Compound; Symmetry; Theory; Crystallographic density Dx [g/cm³]; Average nearest-neighbour interatomic distance [angstrom]; a-axis lattice constant [angstrom]; Unit-cell parameter c [angstrom]; avg. NN distance at the Hf site (4 neighbors) [angstrom]
HfSiC2; P3m1; PBE; 7.221; 1.993; 3.324; 16.63; 2.130